First-principles data

Mg substituting for Al at the (112)[1-10] symmetric tilt grain boundary in θ-CuAl2, substituting for Al 1.1 Å from the boundary plane, one solute atom per 0.83 nm²
functional: DFT-r2SCAN
remark: not checked against measurements
solute segregation energy, referenced to a substitutional site in bulk CuAl₂ (negative values favour segregation): -0.30 eV